Simulation summary

Crystal & Space group & System & Theory & τ_4ph⁻¹/τ_tot⁻¹ for heat-carrying phonons at room temperature (machine-learned potential, Boltzmann equation) [%] & Λ50 at room temperature (phonon BTE, MLIP) [nm] & 300 K lattice thermal conductivity (LTC) along a from the Peierls–Boltzmann equation using a machine-learned potential [W m-1 K-1] & MLIP-BTE κl ∥ b at room temperature [W m-1 K-1] & κph ∥ c (300 K, BTE, ML potential) [W m-1 K-1] \\
\hline
MgHg2Te3 & Cc & temperature: 300 & Boltzmann equation in PET-MAD, on a structure that the potential relaxed and DFT didn't & 30.7 & 62.0 & 0.81 & 0.54 & 0.96 \\